DFT results

Ag with 0.2% Sb, 80 nm grains and Σ5(100) twist boundaries by our DFT code (PBE) with saddles → activation energy for Ag diffusion at the annealed coverage 0.502 eV, solute remaining in the grains 0.198 at%, ΔE_seg -0.133 eV
diamond (C), doped with 10^20.05 cm⁻³ B, grown at 1700 °C by VASP (PBEsol with hybrid band edges) (remark: in holes, at the solubility limit) → log₁₀ of the upper limit on doping in cm⁻³ 17.76
rhombohedral Ba2IrI2 in R-3m by vdW-DF3-opt2 → mass per unit volume 5.73 g/cm³, total DOS at the Fermi energy 1.243 per eV per atom
rhombohedral ordered Sc0.5Ga0.5N in R3m by HSE06+D3 → net spin moment 0.00 μB per atom
iridium with successive overlayers of Co3, Pt1 and Cu2 (strain +0.4%) by PBEsol → areal strain energy of the magnetic and capping films 2.49 J/m²
impurity atom of magnesium in the Al8Ga28N36 lattice by HSE06 multiphonon capture (equal parabolas, linear coupling) plus radiative capture → log₁₀ of the hole capture coefficient C_p -4.20 cm³/s
BiRhO3 in R-3 by r²SCAN → E_f -1.02 eV atom⁻¹
RbLaO2 in P63/mmc by r²SCAN → mass per unit volume 5.39 g/cm³, energy of cohesion 5.41 eV atom⁻¹